First-principles data

[r2SCAN+rVV10] RaBiO2Cl [Cmcm]: density = 7.33 g/cm³, energy above competing phases = -62 meV/atom, cohesive energy = 4.49 eV/atom
[r2SCAN+U] NaV2O4 [Pmmn]: density = 3.76 g/cm³, energy above competing phases = 35 meV/atom
[r2SCAN] Zr3TlC2 [P6_3/mmc]: density = 8.31 g/cm³, energy above competing phases = -15 meV/atom, cohesive energy = 6.59 eV/atom, states at Fermi level = 0.26 per eV per atom
[r2SCAN] Ca2AlVO5 [Ima2]: density = 3.69 g/cm³, energy above competing phases = -12 meV/atom, cohesive energy = 6.10 eV/atom
[r2SCAN] TiMnSn4 [P6_222]: density = 7.33 g/cm³, energy above competing phases = 36 meV/atom, cohesive energy = 3.60 eV/atom, states at Fermi level = 0.43 per eV per atom
[r2SCAN] SbAs [R3m]: density = 6.11 g/cm³, energy above competing phases = -2 meV/atom, cohesive energy = 2.70 eV/atom, states at Fermi level = 0.10 per eV per atom [lab value: SbAs (allemontite, R-3m): density 6.277 g/cm³ (calculated from lattice constants, X-ray density)]
[r2SCAN+rVV10] LiNiSbO4 [Imma]: density = 5.41 g/cm³, energy above competing phases = 16 meV/atom, cohesive energy = 4.63 eV/atom
[r2SCAN] double perovskite Sr2EuSbO6: density = 6.27 g/cm³, energy above competing phases = -38 meV/atom, cohesive energy = 5.27 eV/atom [lab value: Sr2EuSbO6 (tetragonal): density 6.3 g/cm³]
[r2SCAN] LaMg4Ni2 [I4/mmm]: density = 4.35 g/cm³, energy above competing phases = 290 meV/atom, cohesive energy = 2.75 eV/atom, states at Fermi level = 0.76 per eV per atom
[r2SCAN] Tb2BC [C2/m]: density = 7.32 g/cm³, states at Fermi level = 0.40 per eV per atom
[r2SCAN+U] MnCrF5 [C2/c]: density = 3.71 g/cm³, energy above competing phases = 15 meV/atom [lab value: MnCrF5 (orthorhombic): density 3.73 g/cm³ (X-ray density)]
[r2SCAN] Y3VO6 [R-3]: density = 5.06 g/cm³, energy above competing phases = 27 meV/atom, cohesive energy = 6.97 eV/atom
[r2SCAN] AlV2O4 [Fd-3m]: density = 4.57 g/cm³, energy above competing phases = -43 meV/atom, cohesive energy = 6.30 eV/atom, states at Fermi level = 0.16 per eV per atom
[r2SCAN] Sc3Co2 [C2/m]: density = 4.64 g/cm³, energy above competing phases = 105 meV/atom, cohesive energy = 4.44 eV/atom, states at Fermi level = 0.60 per eV per atom
[r2SCAN] Ta3Mo2Os [P-3m1]: density = 15.65 g/cm³, energy above competing phases = 0 meV/atom, cohesive energy = 7.58 eV/atom, states at Fermi level = 0.55 per eV per atom
[r2SCAN] C15 SrIr2: density = 13.73 g/cm³, energy above competing phases = 52 meV/atom, cohesive energy = 5.67 eV/atom, states at Fermi level = 0.63 per eV per atom